Computed values

crystal, space group, case, theory, remark, m_e* [m_0], experiment
BaK₂S₂, #164, -0.5% [112̄0] uniaxial strain, r2SCAN+rVV10, -, 0.36, -
BaCl₄Sn, #166, -, rev-vdW-DF2, -, 0.75, -
HfO₅W, #31, -, RPBE, -, 0.82, -
α-B, R-3m, +2.4% shear strain between [1-100] and [0001], DFT-PBE, doubtful, 0.71, "unstrained B (β-rhombohedral, R-3m): electron mass 4.5 m_e"
Sc2Ge2Te5, P-3m1, +0.5% biaxial strain in the (11-20) plane, rev-vdW-DF2, doubtful, 0.49, -
BC2P, Pmm2, -, MS2, -, 0.49, -
Bi4Ti3O12, C2/m, +1.6% biaxial strain in the (001) plane, DFT-PBE, -, 0.66, -
BiMnS₃, #12, biaxially strained by +1.5% in the (010) plane, rev-vdW-DF2, -, 0.59, -
HgZnS2, P2, -, DFT-PBE, -, 0.13, -
Cd₂MgO₆W, #87, -, LDA (VWN), -, 0.32, -
Cu₂InO₄Sc, #12, biaxially strained by +3% in the (010) plane, PBEsol+U, -, 0.45, -
AlInN₇Sc₅, #8, biaxially strained by -2.4% in the (001) plane, DFT (r2SCAN), -, 0.43, -
Mo₃S₃Te₅W, #6, at 3 GPa, DFT (LDA), -, 0.53, -
GeO₄Zr, #11, -, DFT-PBE, -, 1.22, -
CdS₂Zn, #156, -, DFT-PBE, -, 0.14, -
GeHfO₄, #14, -, LAK, -, 0.43, -
BaHf₂O₆Pb, #38, -, DFT (LDA), -, 0.97, -
CdSnO3, Pnma, -, DFT (r2SCAN), -, 0.19, -
GaO₆Pb₂V, #25, -, RPBE, doubtful, 1.71, -
Hf₂S₃Se, #156, strained +3.38% in shear between [0001] and [112̄0], PBE+D3(BJ), doubtful, 0.61, -
O₈Si₃Sn, #5, -, LAK, -, 0.65, -
W4SSe6Te, Cm, -, optB88-vdW, doubtful, 0.52, -
KBiHf2O6, C2/m, -, WC, -, 1.37, -
GeO₂Zn, #129, -, DFT (r2SCAN), -, 0.61, -
BiNaS₂, #141, biaxially strained by -1% in the (001) plane, DFT-PBEsol, -, 0.14, -
BaSrTi2O6, Pmm2, "+2.25% uniaxial strain along [100], other dimensions held", DFT-PBEsol, -, 0.59, -
corundum-type Mg₄O₉Ta₂, -, biaxially strained by -2.4% in the (112̄0) plane, DFT (r2SCAN), -, 1.10, -
sphalerite TeZn, -, -, DFT-PBEsol, -, 0.09, electron mass 0.116 m_e (magneto-optical)
As₂Ba₂O₅, #14, -, WC, -, 1.01, -
Sr2HfTiO6, P4/mmm, -1.5% uniaxial strain along [100], DFT-PBE, -, 0.61, -
half-Heusler FeSbTa, -, -1.5% [110] uniaxial strain, DFT (LDA), doubtful, 0.33, -
O₄Y₂Zn, #160, biaxially strained by -3% in the (112̄0) plane, DFT-PBE, -, 0.40, -